## HfTiS6 (Pm)
PBE+D3(BJ) results
formation enthalpy: -1.2 eV atom⁻¹

## BiSbSeTe2, sheet
HSEsol results
computed electronic band gap: 1.1 eV

## wurtzite MgTe, aluminum on the magnesium site (Al(Mg)), substituted fraction x = 1/18
MACE-MPA-0 (machine-learned potential) results
substitution energy: 1.7 eV

## PtSSe (P3m1)
rev-vdW-DF2 results
remark: doubtful: the average over energy may be far from the value at the Fermi level itself, and can even change the other way
near-Fermi-level density of states (DOS, window half-width ≈ 0.4 eV): 0.200 states/eV per atom

## normal spinel Zn2SnO4 (Fd-3m)
PBE results
longitudinal wave velocity of the polycrystalline aggregate: 5.849 km/s
shear sound speed (polycrystalline): 2.750 km/s
θD from the mean sound velocity: 402.7 K

## ordered Zn0.25Cd0.75Te (P-43m)
LAK results
remark: doubtful: it includes the strain energy of another functional's geometry
formation energy referenced to the R3m phases of ZnTe and CdTe: 8.671 meV atom⁻¹

## BiSb3SeTe5 (Cm), neutral antimony-on-tellurium antisite defect (Sb(Te)) (site 2 of 5), 30-atom host supercell
PBE+D3(BJ) results
computed electronic gap between occupied and empty levels: 0.000 eV

## CuZn2GaS4 (I-42m), Al substituting for Ga, 1 in 4
PET-OMat-S (machine-learned potential) results
substitution energy: -1.0 eV